Formula, Space group, System, Method, Remark, Defect formation energy [eV]
SRO, Cmcm, "neutral vacant ruthenium site, vs. pure elements, 30 atoms/cell", DFT (LDA), -, 3.14
SnGeO4, Pnc2, "neutral tin-on-germanium antisite defect, vs. pure elements, 24 atoms/cell", DFT (r2SCAN), doubtful: it includes the strain energy of another functional's geometry, -0.08